DFT results

When [Pt(C2H4NO2)(OH)(H2O)](aq) (square planar, singlet, ligand bound by 1 amine N and 1 carboxyl O; ligand, in any protonation state: glycinate) is calculated with B3LYP-D4/C-PCM with no outer waters, the d(Pt–N_amine) is 2.023 Å, the Pt–O(carboxyl) distance is 2.054 Å, the d(Pt–OH) is 2.004 Å and the bond length R(Pt–OH₂) is 2.097 Å.